Cu3Sn [P63/mmc, no. 194], Au substituting for Sn (AuSn), substituted fraction x = 1/6 | hybrid DFT (HSE06) | D(E) averaged from about 0.4 eV below to about 0.4 eV above E_F 0.229 states/eV per atom
Cu2O3Sr [Cmmm, no. 65], C substituting for O (CO) (6-fold site), C doping level: 5.56% | DFT-PBEsol | D(E) averaged from about 0.4 eV below to about 0.4 eV above E_F 0.394 states/eV per atom
Al3PtRu2 [Cmmm, no. 65] | r²SCAN+D3(BJ) | theoretical band gap E_g 0.00 eV
CSc3Si [Pm-3m, no. 221], neutral Sc vacancy (VSc), 40-atom supercell, elemental reference states | DFT-PBEsol | formation energy E_f 2.83 eV
Co4Mo4Rh3Ru5 [Fmm2, no. 42] | DFT (r2SCAN) (remark: doubtful: it includes the strain energy of another functional's geometry) | formation energy per atom 0.02 eV per atom
Al2IrSc (001) surface [Cmcm, no. 63], 3.5 Å thick film | DFT (r2SCAN) | mean NN distance 2.511 angstrom | extent of the slab's atomic coordinates along the surface normal 2.543 angstrom | minimum atomic pair distance r_min 2.483 angstrom
Ni2PtRh [P4mm, no. 99] | PET-OMat-S (machine-learned potential) | incompressibility 211 GPa
Al3Ga2InSb6 [Pm, no. 6], Pb substituting for Ga (PbGa) (site 1 of 2), substituted fraction x = 1/8 | hybrid DFT (HSE06) | theoretical widest DOS gap near the Fermi level E_F 0.791 eV | theoretical gap between the highest occupied and lowest unoccupied levels 0.000 eV
Sn3PtS5Te3 [Cm], neutral Sn vacancy (site 3 of 3), 24-atom cell | r²SCAN+D3(BJ) | D(E) averaged from about 0.4 eV below to about 0.4 eV above E_F 0.226 states/eV per atom
CoNi4Pd (11-20) surface [P3m1, no. 156], 6.3 Å thick film | DFT-PBEsol | surface formation energy 2.35 J m-2
Ag2GeIn2O6 [C2/m, no. 12] | hybrid DFT (HSE06) | a 5.432 angstrom | b lattice parameter 9.480 angstrom | cell parameter along the c axis 6.344 angstrom | crystallographic density D_x 6.316 g/cm3 | mean NN distance 1.992 angstrom | β (conventional cell) 98.77 °
Hf3CSb [Cmcm] | DFT-PBEsol (remark: without LO-TO splitting) | highest Γ-point phonon frequency 606 cm^-1
AlNb2O8Y [C2, no. 5] | DFT-PBEsol | atomic volume 10.7 Å³ per atom
stannite CdCu2SnTe4 | r²SCAN50 (remark: doubtful) | theoretical widest DOS gap near the Fermi level E_F 2.803 eV
Mg2Nb2O7 [C2/m], (010) surface, 4.4 Å film | hybrid DFT (HSE06) | theoretical minimum direct band gap 5.291 eV
N12P6SZn4 [I-43m, no. 217], Sn substituting for P (SnP), substituted fraction x = 1/12 | DFT (r2SCAN) | a 8.264 angstrom | average of the 4 shortest interatomic distances from the doping site 1.972 angstrom | change in average atomic volume 3.221 %